A Ti atom (in Cl3Ti; bonded to 3 Cl, and to 2 N of the surface) of the adsorbed product of the step TiCl4 → TiCl3* + Cl* on clean AlN(10-10) slab (coverage 1.08 per nm²) was studied in r2SCAN+rVV10 (remark: the product may have lower forms), where its shortest Ti-Cl bond distance equals 2.24 Å, its maximum bond distance r_max(Ti–Cl) equals 2.55 Å, its shortest adsorbate–surface Ti–N distance equals 1.78 Å, its max. Ti-N bond length (adsorbate-substrate) equals 2.13 Å and its height z (z = 0 at the top heavy atom of the adsorbate-free surface) equals 1.6 Å.